Calculations on the reaction BuCHCH2 → C6H11* + H* (by C-H scission; BuCHCH2 = 1-hexene) on bare W(110) slab (slab cell with a surface area of 1.13 nm²) with r2SCAN+rVV10 yield a C–H separation at the saddle point for the bond that breaks of 1.55 Å, a lower bound on the magnitude of the imaginary vibrational frequency at the transition state of 966 1/cm and a ZPE(TS) − ZPE(separated reactants) of -0.25 eV.
Calculations on the reaction MeSH → CH3S* + H* (by C-H scission; MeSH = methanethiol) on bare Cu(111) (0.88 nm² cell) with r2SCAN+rVV10 yield a C–H separation at the saddle point for the bond that breaks of 1.68 Å and a lower bound on the magnitude of the imaginary vibrational frequency at the transition state of 1004 1/cm.
With r2SCAN+rVV10, we obtain for the reaction EtOH → C2H5O* + H* (by C-H scission; EtOH = ethanol) on bare Ru(0001) slab (slab cell with a surface area of 1.01 nm²) a C–H separation at the saddle point for the bond that breaks of 1.52 Å, a lower bound on the magnitude of the imaginary vibrational frequency at the transition state of 980 1/cm and a ZPE(TS) − ZPE(separated reactants) of -0.14 eV.
Calculations on the reaction tBuCOOH → C5H9O2* + H* (by C-H scission; tBuCOOH = pivalic acid) on bare Mo(110) slab (slab cell with a surface area of 1.12 nm²) with r2SCAN+rVV10 yield a C–H separation at the saddle point for the bond that breaks of 1.63 Å and a lower bound on the magnitude of the imaginary vibrational frequency at the transition state of 958 1/cm.